DFT results

Compound	System	Functional	Remark	Result
Ir(cyclo[C(CHCH3)CHCHCHCH]) adsorbed on Si-terminated IrSi(011) (axes b < a < c)	-	RPBE//rev-vdW-DF2	the same calculation in rev-vdW-DF2 missed its lab check	formation energy with Ir(s), CH4(g) and H2(g) as reference states 7.65 eV
gaseous As	name: arsenic atom	ωB97M-V//ωB97X-D3(BJ)	not checked against measurements	electron affinity (adiabatic) 0.80 eV
amorphous SiO2 with 4.1 OH per nm²	band of the symmetric C-H stretch of CH3 bonded to Si (2 modes per cell) at the reacting site before the step O-H* + O-SiMe2(NMe2)* → (O)2SiMe2* + HNMe2 (earlier: SiMe2(NMe2)2 binds at O-H and loses NMe2 as HNMe2), 1.5 nm² cell	r2SCAN+rVV10	such values missed their lab check in r2SCAN+rVV10; one small patch, and a learned potential made the glass	minimum harmonic wavenumber among the band's modes 3007 cm-1; harmonic wave number of the uppermost mode in the band 3016 cm-1
CoSi2(111) (bare, Si-Co-Si termination)	Ti atom (bonded to 4 Cl, and to Co and 2 Si of the surface) of intact adsorbed TiCl4, coverage 0.91 per nm²	PBEsol ΔSCF on r2SCAN+rVV10 geometries	its lab check passed, but had no case like this; its calibration, in a metal, may not carry over; at best metastable, as a reacted form is lower; less sure for a transition metal in a compound	binding energy E_b of the titanium 2p3/2 level with respect to the Fermi energy after calibration to one experimental line 455.17 eV